Simulation summary

Ca(NH₂SO₃)₂·4H₂O (C2/c, no. 15) was studied in r2SCAN+rVV10, where its Ca-site Vzz equals -1.23 ×10²¹ V/m², its asymmetry parameter η of the Ca EFG tensor equals 0.04, its size of the Ca NMR quadrupolar coupling CQ equals 1.21 MHz, its frequency of the uppermost Ca NQR line equals 0.259 MHz, its N-site Vzz equals -9.64 ×10²¹ V/m² and its asymmetry parameter η of the N EFG tensor equals 0.44.

Ce₂AcUO₈ (Pmmm, no. 47) was studied in r2SCAN+U, where its Ac-site Vzz equals -2.36 ×10²¹ V/m² and its asymmetry parameter η of the Ac EFG tensor equals 0.85.

Within r²SCAN, RbIrCdIn₂ (P4/mmm, no. 123) is found to have an In-site Vzz of -44.2 ×10²¹ V/m², an asymmetry parameter η of the In EFG tensor of 0.08, a size of the In NMR quadrupolar coupling CQ of 826 MHz and a frequency of the uppermost In NQR line of 138 MHz.

Within r2SCAN+rVV10, C₁₂H₃₈CuN₁₆O₁₂ (P1̄, no. 2) is found to have a Cu-site Vzz of -1.76 ×10²¹ V/m², an asymmetry parameter η of the Cu EFG tensor of 0.13, a size of the Cu NMR quadrupolar coupling CQ of 9.38 MHz and a frequency of the uppermost Cu NQR line of 4.70 MHz.

NiAsSe (P21/c) was studied in r²SCAN, where its Ni-site Vzz equals 2.26 ×10²¹ V/m², its asymmetry parameter η of the Ni EFG tensor equals 0.15, its size of the Ni NMR quadrupolar coupling CQ equals 8.84 MHz, its frequency of the uppermost Ni NQR line equals 4.44 MHz, its As-site Vzz equals 19.6 ×10²¹ V/m² and its asymmetry parameter η of the As EFG tensor equals 0.25.

PdPtZn₂ (P4/mmm, no. 123) was studied in r²SCAN, where its Pd-site Vzz equals 6.45 ×10²¹ V/m², its asymmetry parameter η of the Pd EFG tensor equals 0.00, its size of the Pd NMR quadrupolar coupling CQ equals 103 MHz, its frequency of the uppermost Pd NQR line equals 30.9 MHz, its Zn-site Vzz equals -2.04 ×10²¹ V/m² and its asymmetry parameter η of the Zn EFG tensor equals 0.00.

Within r2SCAN+U, Cs2KMn3F12 (C2/c) is found to have a Cs-site Vzz of 4.88 ×10²¹ V/m², an asymmetry parameter η of the Cs EFG tensor of 0.58, a size of the Cs NMR quadrupolar coupling CQ of 0.405 MHz, a frequency of the uppermost Cs NQR line of 0.084 MHz, a K-site Vzz of 1.31 ×10²¹ V/m² and an asymmetry parameter η of the K EFG tensor of 0.56.

GdCuSnSe₂S (Cmcm, no. 63) was studied in r²SCAN, where its Gd-site Vzz equals -5.45 ×10²¹ V/m², its asymmetry parameter η of the Gd EFG tensor equals 0.25, its size of the Gd NMR quadrupolar coupling CQ equals 167 MHz, its frequency of the uppermost Gd NQR line equals 84.5 MHz, its Cu-site Vzz equals 0.74 ×10²¹ V/m² and its asymmetry parameter η of the Cu EFG tensor equals 0.34.

Ba₅Bi₂P (Pnma, no. 62) was studied in r2SCAN+rVV10, where its Bi-site Vzz equals 11.2 ×10²¹ V/m², its asymmetry parameter η of the Bi EFG tensor equals 0.49, its size of the Bi NMR quadrupolar coupling CQ equals 114 MHz, its frequency of the uppermost Bi NQR line equals 18.6 MHz, its P-site Vzz equals 1.76 ×10²¹ V/m² and its asymmetry parameter η of the P EFG tensor equals 0.13.

Mn₃Co₄Sb (I4/mmm, no. 139) was studied in r²SCAN, where its Co-site Vzz equals -1.18 ×10²¹ V/m², its asymmetry parameter η of the Co EFG tensor equals 0.59, its size of the Co NMR quadrupolar coupling CQ equals 12.0 MHz, its frequency of the uppermost Co NQR line equals 2.48 MHz, its Sb-site Vzz equals 1.25 ×10²¹ V/m² and its asymmetry parameter η of the Sb EFG tensor equals 0.00.

Cu₃NiO(PO₄)₂ (P2₁/c, no. 14) was studied in r2SCAN+U, where its Ni-site Vzz equals 1.70 ×10²¹ V/m², its asymmetry parameter η of the Ni EFG tensor equals 0.24, its size of the Ni NMR quadrupolar coupling CQ equals 6.68 MHz and its frequency of the uppermost Ni NQR line equals 3.37 MHz.

Cu₁₂Sb₃AsS₁₆ (Amm2, no. 38) was studied in r²SCAN, where its As-site Vzz equals -0.47 ×10²¹ V/m², its asymmetry parameter η of the As EFG tensor equals 0.74, its size of the As NMR quadrupolar coupling CQ equals 3.51 MHz and its frequency of the uppermost As NQR line equals 1.91 MHz.

Within r²SCAN, dizirconium carbide (R3̄m, no. 166) is found to have a Zr-site Vzz of 1.33 ×10²¹ V/m², an asymmetry parameter η of the Zr EFG tensor of 0.00, a size of the Zr NMR quadrupolar coupling CQ of 5.67 MHz, a frequency of the uppermost Zr NQR line of 1.70 MHz, a C-site Vzz of 0.51 ×10²¹ V/m² and an asymmetry parameter η of the C EFG tensor of 0.00.

Na4PbF6 (Cmcm) was studied in r²SCAN, where its Pb-site Vzz equals 11.1 ×10²¹ V/m² and its asymmetry parameter η of the Pb EFG tensor equals 0.89.

Ca8AlSn2 (Immm) was studied in r²SCAN, where its Al-site Vzz equals -1.10 ×10²¹ V/m², its asymmetry parameter η of the Al EFG tensor equals 0.30, its size of the Al NMR quadrupolar coupling CQ equals 3.88 MHz, its frequency of the uppermost Al NQR line equals 1.15 MHz, its Sn-site Vzz equals -7.28 ×10²¹ V/m² and its asymmetry parameter η of the Sn EFG tensor equals 0.10.

Within r2SCAN+rVV10, La₈AsSe₃S₄ (R3̄m, no. 166) is found to have an As-site Vzz of -0.59 ×10²¹ V/m², an asymmetry parameter η of the As EFG tensor of 0.00, a size of the As NMR quadrupolar coupling CQ of 4.47 MHz, a frequency of the uppermost As NQR line of 2.24 MHz, a Se-site Vzz of -1.08 ×10²¹ V/m² and an asymmetry parameter η of the Se EFG tensor of 0.24.

RbKAgSb (P2₁/m, no. 11) was studied in r2SCAN+rVV10, where its Rb-site Vzz equals -2.93 ×10²¹ V/m², its asymmetry parameter η of the Rb EFG tensor equals 0.08, its size of the Rb NMR quadrupolar coupling CQ equals 9.45 MHz, its frequency of the uppermost Rb NQR line equals 4.73 MHz, its K-site Vzz equals 0.79 ×10²¹ V/m² and its asymmetry parameter η of the K EFG tensor equals 0.72.

Within r²SCAN, PbGaNbO5 (C2/c) is found to have a Pb-site Vzz of 22.1 ×10²¹ V/m², an asymmetry parameter η of the Pb EFG tensor of 0.28, a Ga-site Vzz of -1.45 ×10²¹ V/m², an asymmetry parameter η of the Ga EFG tensor of 0.93, a size of the Ga NMR quadrupolar coupling CQ of 5.99 MHz and a frequency of the uppermost Ga NQR line of 3.40 MHz.

C₁₀H₁₀CuN₂O₆P₂ (P1̄, no. 2) was studied in r2SCAN+rVV10, where its Cu-site Vzz equals -11.8 ×10²¹ V/m², its asymmetry parameter η of the Cu EFG tensor equals 0.12, its size of the Cu NMR quadrupolar coupling CQ equals 62.8 MHz and its frequency of the uppermost Cu NQR line equals 31.5 MHz.

Within r2SCAN+rVV10, C₂H₂BrN₃ (Pbca, no. 61) is found to have a Br-site Vzz of 79.7 ×10²¹ V/m², an asymmetry parameter η of the Br EFG tensor of 0.06, a size of the Br NMR quadrupolar coupling CQ of 595 MHz and a frequency of the uppermost Br NQR line of 298 MHz.

TlHgScBr₆ (P312, no. 149) was studied in r2SCAN+rVV10, where its Tl-site Vzz equals -1.24 ×10²¹ V/m², its asymmetry parameter η of the Tl EFG tensor equals 0.00, its Sc-site Vzz equals -0.36 ×10²¹ V/m², its asymmetry parameter η of the Sc EFG tensor equals 0.00, its size of the Sc NMR quadrupolar coupling CQ equals 1.92 MHz and its frequency of the uppermost Sc NQR line equals 0.412 MHz.

Li₂WO₃(TeO₃) (P2₁/c, no. 14) was studied in r²SCAN, where its W-site Vzz equals 22.0 ×10²¹ V/m², its asymmetry parameter η of the W EFG tensor equals 0.68, its Te-site Vzz equals -49.1 ×10²¹ V/m² and its asymmetry parameter η of the Te EFG tensor equals 0.31.

K₃YU₂Se₆ (C2/m, no. 12) was studied in r2SCAN+rVV10, where its Y-site Vzz equals 0.80 ×10²¹ V/m² and its asymmetry parameter η of the Y EFG tensor equals 0.03.

Within r²SCAN, Mg₄Pt₇Ga₆ (Im3̄m, no. 229) is found to have a Mg-site Vzz of 2.49 ×10²¹ V/m², an asymmetry parameter η of the Mg EFG tensor of 0.00, a size of the Mg NMR quadrupolar coupling CQ of 12.0 MHz, a frequency of the uppermost Mg NQR line of 3.59 MHz, a Ga-site Vzz of -4.56 ×10²¹ V/m² and an asymmetry parameter η of the Ga EFG tensor of 0.00.

Zr₃Ti₂Rh₃ (Immm, no. 71) was studied in r²SCAN, where its Ti-site Vzz equals -2.00 ×10²¹ V/m², its asymmetry parameter η of the Ti EFG tensor equals 0.08, its size of the Ti NMR quadrupolar coupling CQ equals 11.9 MHz and its frequency of the uppermost Ti NQR line equals 2.55 MHz.

NbVMo₂ (Pmma, no. 51) was studied in r²SCAN, where its Nb-site Vzz equals -1.18 ×10²¹ V/m², its asymmetry parameter η of the Nb EFG tensor equals 0.19, its size of the Nb NMR quadrupolar coupling CQ equals 9.10 MHz and its frequency of the uppermost Nb NQR line equals 1.51 MHz.

Within r²SCAN, Fe₇Co (Pmmm, no. 47) is found to have a Co-site Vzz of 1.02 ×10²¹ V/m², an asymmetry parameter η of the Co EFG tensor of 0.44, a size of the Co NMR quadrupolar coupling CQ of 10.4 MHz and a frequency of the uppermost Co NQR line of 2.18 MHz.

YPdSn (P6̄2m, no. 189) was studied in r²SCAN, where its Y-site Vzz equals 2.12 ×10²¹ V/m², its asymmetry parameter η of the Y EFG tensor equals 0.93, its Pd-site Vzz equals 1.85 ×10²¹ V/m², its asymmetry parameter η of the Pd EFG tensor equals 0.46, its size of the Pd NMR quadrupolar coupling CQ equals 29.5 MHz and its frequency of the uppermost Pd NQR line equals 8.52 MHz.

Within r2SCAN+rVV10, YBi₃S₆ (P2₁/m, no. 11) is found to have an Y-site Vzz of 1.81 ×10²¹ V/m² and an asymmetry parameter η of the Y EFG tensor of 0.71.

zinc fluorogermanate (R3̄, no. 148) was studied in r²SCAN, where its Zn-site Vzz equals -0.51 ×10²¹ V/m², its asymmetry parameter η of the Zn EFG tensor equals 0.00, its size of the Zn NMR quadrupolar coupling CQ equals 1.52 MHz, its frequency of the uppermost Zn NQR line equals 0.455 MHz, its Ge-site Vzz equals -0.36 ×10²¹ V/m² and its asymmetry parameter η of the Ge EFG tensor equals 0.00.

KLiPbS₂ (C2/m, no. 12) was studied in r2SCAN+rVV10, where its K-site Vzz equals -1.63 ×10²¹ V/m², its asymmetry parameter η of the K EFG tensor equals 0.45, its size of the K NMR quadrupolar coupling CQ equals 2.38 MHz, its frequency of the uppermost K NQR line equals 1.23 MHz, its Li-site Vzz equals -0.055 ×10²¹ V/m² and its asymmetry parameter η of the Li EFG tensor equals 0.43.

LiZn2ReN4 (Pmn21) was studied in r²SCAN, where its Li-site Vzz equals -0.052 ×10²¹ V/m², its asymmetry parameter η of the Li EFG tensor equals 0.68, its size of the Li NMR quadrupolar coupling CQ equals 0.050 MHz, its frequency of the uppermost Li NQR line equals 0.027 MHz, its Zn-site Vzz equals -0.76 ×10²¹ V/m² and its asymmetry parameter η of the Zn EFG tensor equals 0.93.